DFT results

Compound & System & Method & Remark & Energetically favoured charge state with E$_F$ at the top of the Si$_{0.75}$Ge$_{0.25}$ valence band [e] & Most stable defect charge when the Fermi energy is at the bottom of the Si$_{0.75}$Ge$_{0.25}$ conduction band [e] \\
\hline
Zn on Si's site near the interface of pseudomorphic Si0.75Ge0.25 on Si(001) & 2.0 Å into the Si from interface 1, at a site bonded to 4 Si & DFT-HSE06 & one site in one model; shallow levels aren't counted & 0.00 & -2 \\
Si vacancy near the interface of nitrided SiO2 on Si0.75Ge0.25(110) strained to Si & at a depth of 8.5 Å in the Si$_{0.75}$Ge$_{0.25}$ from interface 1, with 3 Ge + 1 Si as nearest neighbors & HISS & one site in one model; shallow levels aren't counted & 1 & -2 \\